First-principles data

DFT-PBEsol predicts that RuRhCo$_2$ intermetallic [#166] has a calculated electronic band gap of 0.00 eV.
HSE06@PBE gives W3MoTe8 [P-6m2] (-1.5% biaxial strain in the (0001) plane) a calculated electronic band gap of 1.06 eV.